monoclinic K₂Mn₃S₄ [P2/c], Vac_K⁰ center (site 2 of 2), periodic cell with 36 atoms; DFT (r2SCAN) (remark: not the ground state); average nearest-neighbor outward relaxation at the defect site -0.064 angstrom; maximum host-atom displacement 0.533 angstrom
Ni3Al [Pmmn], (001) surface, 8.6 Å film; DFT (PBEsol); work function φ 4.89 eV
Ti4V2C3N3 [P4mm], neutral V vacancy (next to 5 C and 1 N), 48-atom cell, from the pure elements; DFT (r2SCAN); E_form 4.91 eV
tetragonal Ag₂CuSnTe₄ (1 0 0) [I4̄2m], 15.3 Å thick film; DFT (PBEsol); surface energy γ 0.48 J m⁻²
hexagonal Y₂CSe [P6₃/mmc], Sb_Se center, 1 out of 8; hybrid DFT (HSE06); calculated energy of the lowest unoccupied state relative to the highest occupied state 0.000 eV
cubic MnFe₂Ge (1 1 0) [F4̄3m], 7.9 Å thick film; DFT (LDA); magnetic moment per atom 1.44 μB/atom
orthorhombic Sr₂Rh₄BiSb₃ [C222], As_Sb center (5-fold site), 1 out of 9; hybrid DFT (HSE06); D(E) averaged from about 0.4 eV below to about 0.4 eV above EF 0.470 states/eV per atom
monoclinic Y₃Te₂S₂ [C2/m]; DFT (PBEsol) (remark: without LO-TO splitting); highest phonon wavenumber at q = 0 (without LO–TO splitting) 282 cm-1